DFT results

crystal; symmetry; theory; remark; net spin moment [μ_B/atom]
cubic FeTe (iron telluride); Fm-3m; OFR2; not the ground state; 1.48
trigonal Bi2Mn2Ba; P-3m1; HISS; not the ground state; 2.00